Computed values

Q: What does r2SCAN give for a free-standing 0.57 nm thick (110) film of CuAl2 (space group I4/mcm) (5 atomic layers, both faces Al-terminated and cut 1.35 Å above the next Al layer, with 4.9 Cl atoms/nm² adsorbed in an ordered layer on the top face)?
A: The adsorption height of Cl relative to the highest film atom is 1.81 angstrom and the minimum distance between adsorbed Cl and its nearest Al neighbor is 2.34 angstrom.

Q: What does r2SCAN give for an unsupported (111) film with a thickness of 1.24 nm, made of cubic NiSi2 (nickel disilicide) (space group Fm-3m) (12 atomic layers, both faces Si-terminated and cut 0.78 Å above the next Ni layer, with 8 Cl atoms/nm² adsorbed in an ordered layer on the top face)?
A: The adsorption height of Cl relative to the highest film atom is 2.05 angstrom and the minimum distance between adsorbed Cl and its nearest Si neighbor is 2.05 angstrom.